Pca2_1 HfO2 (001) slab in vacuum (6 cation layers), polarized along c, with Cl⁻ and H⁺ adsorbed on the positive and negative surfaces respectively, each at a coverage of 1 per 26 Å² by r²SCAN+rVV10 (remark: not checked against measurements; rough, as the bare film leaves this phase) -> reaction energy relative to the bare film per pair of charges added to the surfaces, with uptake of HCl (negative if favorable) -1.424 eV
Pca2_1 ZrO2 (001) slab in vacuum (6 cation layers), 2 adsorbed H2O per face in a 27 Å² cell, negative face given 1 H⁺ taken from the positive face, polar direction c by LDA on r²SCAN+rVV10 geometries (remark: not checked against measurements; rough, as the bare film leaves this phase) -> reaction energy ΔE_rxn for H2O uptake (per cell, bare-film reference, negative if downhill) -8.448 eV
Pca2_1 Hf0.5Zr0.5O2 (001) slab in vacuum (6 cation layers), polar axis c, Hf and Zr in alternate planes, with 1 × (O replaced by NH) on each face per 26 Å² cell, faces named by its polarization as cut by one-shot HSE06 on r²SCAN+rVV10 orbitals and geometries (remark: not checked against measurements; the film left that phase as it relaxed, and what it became depends on the search; rough, as the bare film leaves this phase) -> formation energy per NH replacing one O of the pristine slab, using NH3 and producing H2O (negative if favorable) 0.920 eV